compound, symmetry, case, functional, remark, result
CdZn4S4Te, R3m, -, SevenNet-l3i5 (machine-learned potential), -, shear modulus (Hill average) 14.08 GPa; Young's modulus (Hill average) 39.06 GPa; elastic constant C11 78.71 GPa; elastic constant C12 42.70 GPa; elastic constant C13 41.76 GPa; elastic constant C33 113.8 GPa
orthorhombic Sn2Si, Imma, "As_Sn (next to 4 Sn), 1/20 substitution", GGA-PBE, doubtful: it relaxed to a cell whose proportions differ from the given one's by over 8%, substitution energy -0.05 eV
trigonal ordered In0.5Ga0.5Se, P3m1, "two-dimensional crystal, 1 layer thick", PET-OMat-S+D3(BJ) (machine-learned potential), -, cleavage energy 0.31 J/m2
rhombohedral Zr2CN, R-3m, "P_N, 1/7 substitution", MACE-MPA-0 (machine-learned potential), -, substitution energy 2.21 eV
orthorhombic Nb2MoN3, Cmcm, "neutral C_i, 36-atom host supercell", GGA-PBE, -, density of states within about 0.4 eV of the Fermi level 0.318 states/eV per atom
(0 1 0)-oriented monoclinic Ag2CuSn surface, P2_1/m, 9.1 Å slab, rev-vdW-DF2, -, theoretical band gap 0.00 eV
Pb3SnS4, Cmmm, -, GGA-PBE, doubtful: so small a gap may close between the k-points, theoretical band gap 0.05 eV
rhombohedral LiNbF6 (lithium hexafluoroniobate), R-3, "Mo_Nb, 1/4 substitution", HSE06@PBE, -, theoretical widest gap near the Fermi level 4.446 eV; theoretical gap between filled and empty levels 2.150 eV; net spin moment of the cell 1 μB; largest spin moment on one atom 0.812 μB
VSe2 (vanadium diselenide), -, two-dimensional crystal, r2SCAN meta-GGA, -, density of states within about 0.4 eV of the Fermi level 0.472 states/eV per atom
Si4GeCSn2, Cm, -, r2SCAN meta-GGA, -, density 4.328 g/cm³; mean distance to the nearest neighbour 2.206 Å; lattice constant a 14.47 Å; lattice constant b 3.869 Å; lattice constant c 6.716 Å; β of the conventional cell 117.5 °
monoclinic In4Te2SeS, Pm, -, PBE+D3(BJ), -, mean spacing of the layers 8.609 Å
Co2AlPb2, P-3m1, "neutral Al interstitial, 30-atom cell, from the pure elements", DFT-LDA, -, formation energy 0.32 eV